DFT results

formula  space group  functional  calculated band gap [eV]
Al4GaN5  Immm  revPBE0+SOC  5.36